First-principles data

RPBE//rev-vdW-DF2 run on reaction Ti(HN(CH3)2)(NH2)(Cp)* → Ti(NH2)(Cp)* + HN(CH3)2* on N/Ti-terminated TiN(100) finished: forward activation barrier from the adsorbed reactant = 0.04 eV
r2SCAN+rVV10//rev-vdW-DF2 run on the reaction Al(N(CH3)2)(EtCp)* → Al(EtCp)* + N(CH3)2* on Al/Co-terminated CoAl(110) (remark: the same calculation in rev-vdW-DF2 missed its lab check; the slab's lower magnetic state isn't used) finished: forward activation barrier from the adsorbed reactant = 1.07 eV
r2SCAN+rVV10//rev-vdW-DF2 run on reaction TaCp(CO)2* → TaCp(CO)* + CO* on Al-terminated Al3Ta(110) (remark: the same calculation in rev-vdW-DF2 missed its lab check) finished: forward activation barrier from the adsorbed reactant = 0.57 eV
optB88-vdW//rev-vdW-DF2 run on the reaction Al(Me-amd)(C2H5)2* → Al(C2H5)2* + Me-amd* on Al-terminated θ-CuAl2(001), Me-amd: N,N'-dimethylacetamidinate (remark: the same calculation in rev-vdW-DF2 missed its lab check; a lower path, on which other bonds change too, may exist; DFT didn't follow the whole path) finished: forward activation barrier from the adsorbed reactant = 1.46 eV, transition-state energy referenced to the vapour-phase reactant = -0.49 eV
RPBE//rev-vdW-DF2 run on scission of SiF2I* into SiF2* and I* on the (011) face of PtSi terminated by Si (axes b < a < c) finished: forward activation barrier from the adsorbed reactant = 0.40 eV
optB88-vdW//rev-vdW-DF2 run on loss of one O atom from adsorbed MoOI3 to the surface, forming MoI3* and O*, on Si-terminated Mo3Si(110) (remark: the same calculation in rev-vdW-DF2 missed its lab check) finished: forward activation barrier from the adsorbed reactant = 0.72 eV
rev-vdW-DF2 run on scission of CH3NH* into CH3N* and H* on the (011) face of IrSi terminated by Si (axes b < a < c) (remark: this method missed its lab check) finished: forward activation barrier from the adsorbed reactant = 1.44 eV
RPBE//rev-vdW-DF2 run on CH3C(CH2)(CH3)N(ads) → CH3C(CH3)N(ads) + CH2(ads) on TaSi2(10-12) with Si termination (remark: the barrier may be far too high, as the path may not begin at the reactant's lowest pose) finished: forward activation barrier from the adsorbed reactant = 1.24 eV
r2SCAN+rVV10//rev-vdW-DF2 run on Al(CH3)3Cl* dissociation to Al(CH3)3* + Cl* at the (111) surface of rhodium (remark: the same calculation in rev-vdW-DF2 missed its lab check; a pose with a barely broken bond is lower; an earlier saddle may be higher; the saddle is mainly another motion than the bond's breaking; the slab's lower magnetic state isn't used; further bonds break past the saddle) finished: forward activation barrier from the adsorbed reactant = 0.33 eV
RPBE//rev-vdW-DF2 run on the reaction SiH3Cl* → SiH3* + Cl* on Mo(110) (remark: it probably has a faster way to split; the saddle is mainly another motion than the bond's breaking) finished: forward activation barrier from the adsorbed reactant = 0.37 eV, transition-state energy referenced to the vapour-phase reactant = -1.45 eV
r2SCAN+rVV10//rev-vdW-DF2 run on reaction Ru(CH2CHCH2)(cod)* → Ru(cod)* + CH2CHCH2* on Ru(0001), cod: 1,5-cyclooctadiene (remark: the same calculation in rev-vdW-DF2 missed its lab check; the saddle has no imaginary mode on a rigid slab) finished: forward activation barrier from the adsorbed reactant = 0.27 eV
r2SCAN+rVV10//rev-vdW-DF2 run on CH3CH2CH2* dissociation to CH3CHCH2* + H* at the (0001) surface of cobalt (remark: the same calculation in rev-vdW-DF2 missed its lab check) finished: forward activation barrier from the adsorbed reactant = 0.14 eV
rev-vdW-DF2 run on the reaction cyclo[CH2CH2CH2CH2CH2]* → cyclo[CH2CH2CH2CH2CH]* + H* on Al-terminated γ-TiAl(110) (remark: this method missed its lab check) finished: forward activation barrier from the adsorbed reactant = 1.41 eV, transition-state energy referenced to the vapour-phase reactant = 1.05 eV
rev-vdW-DF2 run on the reaction SiF3* → SiF2* + F* on Ru/Si-terminated CsCl-type RuSi(110) (remark: this method missed its lab check) finished: forward activation barrier from the adsorbed reactant = 0.88 eV
RPBE//rev-vdW-DF2 run on CCH2CH2C* dissociation to CCH2CHC* + H* at the (111) surface of iridium finished: forward activation barrier from the adsorbed reactant = 1.15 eV
optB88-vdW//rev-vdW-DF2 run on the reaction CH2C* → CH2* + C* on Al-terminated Al3Ti(110) (remark: the same calculation in rev-vdW-DF2 missed its lab check; the saddle has no imaginary mode on a rigid slab) finished: forward activation barrier from the adsorbed reactant = 1.46 eV